DFT results

Formula	Functional	Remark	Result
amorphous Si80Ge20 oxide	r2SCAN+rVV10	a learned potential made the glass	material density 2.540 g/cm³; E-modulus 60.6 GPa; mean coordination of the cations 4.00; average distance between bonded atoms 1.647 Å; formation energy -2.71 eV/atom
a-Te₀.₄₁S₀.₂₉Sb₀.₂₃As₀.₀₇	DFT-r2SCAN	a learned potential made the glass	εs 30.1
a-Al₀.₉₄Si₀.₀₆O₁.₅₃	DFT-r2SCAN	a learned potential made the glass	εs 8.95
a-Zn₀.₆₃Si₀.₁₄W₀.₁₄Hf₀.₀₉O₁.₅₁	r2SCAN+rVV10	a learned potential made the glass	material density 5.875 g/cm³; E-modulus 91.6 GPa; mean coordination of the cations 4.53; average distance between bonded atoms 1.934 Å; formation energy -2.21 eV/atom
amorphous Zn51Al35Ga7Mg7 oxide	DFT-r2SCAN	a learned potential made the glass	εs 10.4
a-Te₀.₇₄Ge₀.₂Se₀.₀₆	r2SCAN+rVV10	a learned potential made the glass	material density 5.320 g/cm³; E-modulus 17.9 GPa; mean coordination number 2.52; average distance between bonded atoms 2.686 Å; formation energy 0.0562 eV/atom
a-Zr₀.₆₅Ta₀.₃₅O₂.₁₇	r2SCAN with HSE06's shift	a learned potential made the glass	theoretical optical gap E_opt from Tauc extrapolation 4.83 eV; index of refraction (n) for 633 nm light 2.184
amorphous Hf58Al29La13 oxide	DFT-r2SCAN	a learned potential made the glass	εs 16.0
a-Al₀.₆₁Y₀.₃₉O₁.₅	r2SCAN+rVV10	a learned potential made the glass	material density 4.034 g/cm³; E-modulus 122 GPa; mean coordination of the cations 5.23; average distance between bonded atoms 2.045 Å; formation energy -3.48 eV/atom
a-Sn₀.₄₄In₀.₂₉Ga₀.₁₄Zn₀.₁₃O₁.₆₆	r2SCAN+rVV10	a learned potential made the glass	material density 6.460 g/cm³; E-modulus 115 GPa; mean coordination of the cations 5.58; average distance between bonded atoms 2.074 Å; formation energy -1.78 eV/atom
amorphous In72Sn22Zn6 oxide	r2SCAN+rVV10	a learned potential made the glass	material density 6.737 g/cm³; E-modulus 113 GPa; mean coordination of the cations 5.62; average distance between bonded atoms 2.129 Å; formation energy -1.77 eV/atom
amorphous Zn43In37Si20 oxide	DFT-r2SCAN	a learned potential made the glass	εs 12.6
a-Te₀.₄₂Ge₀.₂₉Se₀.₁₆Si₀.₁₃	r2SCAN with HSE06's shift	a learned potential made the glass	index of refraction (n) for 1550 nm light 3.715
amorphous silicon-hydrogen (64 at.% Si and 36 at.% H, density 1.860 g/cm³)	r2SCAN with HSE06's shift	a learned potential made the glass; this method failed a lab check: refractive index	index of refraction (n) for 633 nm light 3.197
amorphous Si61B25Zr14 oxynitride with 27% N	r2SCAN+rVV10	a learned potential made the glass	material density 2.799 g/cm³; E-modulus 93.5 GPa; mean coordination of the cations 3.92; average distance between bonded atoms 1.693 Å; formation energy -2.38 eV/atom
amorphous silicon strontium oxynitride (Sr/(Si+Sr) = 0.32, N/(N+O) = 0.26)	DFT-r2SCAN	a learned potential made the glass	εs 8.58
a-Sb₀.₄Se₀.₃₉S₀.₂₁	r2SCAN+rVV10	a learned potential made the glass	material density 4.829 g/cm³; E-modulus 18.0 GPa; mean coordination number 2.51; average distance between bonded atoms 2.593 Å; formation energy -0.202 eV/atom
a-Si-S (50 at.% S, balance Si)	r2SCAN+rVV10	a learned potential made the glass	material density 1.972 g/cm³; E-modulus 31.6 GPa; mean coordination number 3.01; average distance between bonded atoms 2.218 Å; formation energy -0.383 eV/atom
amorphous Ge26In11Se63	r2SCAN with HSE06's shift	a learned potential made the glass	index of refraction (n) for 1550 nm light 2.657
a-Ti₀.₆₃Nb₀.₃₇O₂.₁₉	r2SCAN+rVV10	a learned potential made the glass	material density 4.217 g/cm³; E-modulus 98.1 GPa; mean coordination of the cations 5.70; average distance between bonded atoms 1.957 Å; formation energy -3.10 eV/atom
amorphous silicon magnesium oxynitride (Mg/(Si+Mg) = 0.3, N/(N+O) = 0.6)	DFT-r2SCAN	a learned potential made the glass	εs 9.02
amorphous Te-As-Ge-S (30 at.% As, 17 at.% Ge and 9 at.% S, balance Te)	r2SCAN with HSE06's shift	a learned potential made the glass	index of refraction (n) for 1550 nm light 3.850
amorphous Ag10Se65S25	r2SCAN with HSE06's shift	a learned potential made the glass	index of refraction (n) for 1550 nm light 2.986
a-Se₀.₆Ge₀.₂₉Sb₀.₁₁	r2SCAN+rVV10	a learned potential made the glass	material density 4.637 g/cm³; E-modulus 19.9 GPa; mean coordination number 2.71; average distance between bonded atoms 2.463 Å; formation energy -0.182 eV/atom
a-Si₀.₇₉B₀.₂₁O₁.₉	r2SCAN with HSE06's shift	a learned potential made the glass	theoretical optical gap E_opt from Tauc extrapolation 8.29 eV; index of refraction (n) for 633 nm light 1.465
a-Si₀.₅₇Al₀.₄₃O₁.₇₈	DFT-r2SCAN	a learned potential made the glass	εs 5.32
amorphous In71Si29 oxide	r2SCAN+rVV10	a learned potential made the glass	material density 5.512 g/cm³; E-modulus 91.9 GPa; mean coordination of the cations 5.10; average distance between bonded atoms 2.034 Å; formation energy -2.16 eV/atom
a-In₀.₇₅Zn₀.₁₃Ge₀.₁₂O₁.₅	DFT-r2SCAN	a learned potential made the glass	εs 14.7
amorphous In77Hf16Ga7 oxide	DFT-r2SCAN	a learned potential made the glass	εs 16.6
amorphous aluminum silicon hafnium oxynitride (Si/(Al+Si+Hf) = 0.34, Hf/(Al+Si+Hf) = 0.29, N/(N+O) = 0.46)	r2SCAN with HSE06's shift	a learned potential made the glass	theoretical optical gap E_opt from Tauc extrapolation 4.16 eV; index of refraction (n) for 633 nm light 2.040
amorphous Si66N29C5 at 2.578 g/cm³	r2SCAN with HSE06's shift	a learned potential made the glass; this method failed a lab check: refractive index	index of refraction (n) for 633 nm light 3.387
amorphous silicon aluminum oxynitride (Al/(Si+Al) = 0.46, N/(N+O) = 0.45)	DFT-r2SCAN	a learned potential made the glass	εs 8.72